First-principles data

r2SCAN meta-GGA run on Ca3Pt2Bi3 [Cmcm] finished: V/N = 26 A^3/atom